Formula  Method  Remark  Result
amorphous Si60Al35Y5 oxynitride with 46% N  r²SCAN+rVV10  a learned potential made the glass  density 3.059 g cm⁻³; modulus of elasticity 167 GPa; average number of nearest neighbors per cation 4.21; average bond distance 1.796 angstrom; energy of formation from the elements -2.16 eV atom⁻¹
amorphous 60ZrO2·40WO3  r²SCAN+rVV10  a learned potential made the glass  density 5.880 g cm⁻³; modulus of elasticity 82.2 GPa; average number of nearest neighbors per cation 5.92; average bond distance 2.033 angstrom; energy of formation from the elements -2.98 eV atom⁻¹
amorphous 79.3HfO2·11.7Al2O3·8.9ZrO2  r²SCAN+rVV10  a learned potential made the glass  density 8.077 g cm⁻³; modulus of elasticity 146 GPa; average number of nearest neighbors per cation 6.04; average bond distance 2.059 angstrom; energy of formation from the elements -3.61 eV atom⁻¹
amorphous Ga30Ge10Te60  r²SCAN+rVV10  a learned potential made the glass  density 5.327 g cm⁻³; modulus of elasticity 27.0 GPa; CN_avg 3.12; average bond distance 2.681 angstrom; energy of formation from the elements -0.207 eV atom⁻¹
amorphous 65ZnO·35SnO2  r²SCAN+rVV10  a learned potential made the glass  density 6.083 g cm⁻³; modulus of elasticity 107 GPa; average number of nearest neighbors per cation 4.85; average bond distance 2.022 angstrom; energy of formation from the elements -1.65 eV atom⁻¹
amorphous Fe65Co18Nb17  DFT-r2SCAN  a learned potential made the glass  density 8.114 g cm⁻³; CN_avg 12.7; average bond distance 2.644 angstrom; energy of formation from the elements 0.111 eV atom⁻¹
amorphous 65.3GeO2·31.1ZrO2·3.6Bi2O3  r²SCAN+rVV10  a learned potential made the glass  density 4.759 g cm⁻³; modulus of elasticity 77.2 GPa; average number of nearest neighbors per cation 4.92; average bond distance 1.943 angstrom; energy of formation from the elements -2.27 eV atom⁻¹
amorphous 49.3Ta2O5·41.8HfO2·9ZrO2  r²SCAN+rVV10  a learned potential made the glass  density 7.919 g cm⁻³; modulus of elasticity 105 GPa; average number of nearest neighbors per cation 5.95; average bond distance 2.017 angstrom; energy of formation from the elements -3.23 eV atom⁻¹
amorphous La0.39Sc0.34Hf0.27O1.379N0.17  r²SCAN+rVV10  a learned potential made the glass  density 6.329 g cm⁻³; modulus of elasticity 104 GPa; average number of nearest neighbors per cation 6.00; average bond distance 2.262 angstrom; energy of formation from the elements -3.49 eV atom⁻¹
amorphous Fe61Co10B29  DFT-r2SCAN  a learned potential made the glass  density 7.311 g cm⁻³; CN_avg 11.9; average bond distance 2.406 angstrom; energy of formation from the elements -0.0288 eV atom⁻¹
amorphous Sb19S43Se38  r²SCAN+rVV10  a learned potential made the glass  density 3.835 g cm⁻³; modulus of elasticity 14.6 GPa; average bond distance 2.398 angstrom; energy of formation from the elements -0.0191 eV atom⁻¹
amorphous Si49Sr27B24 oxide  r²SCAN+rVV10  a learned potential made the glass  density 2.965 g cm⁻³; modulus of elasticity 54.3 GPa; average number of nearest neighbors per cation 4.63; average bond distance 1.994 angstrom; energy of formation from the elements -2.99 eV atom⁻¹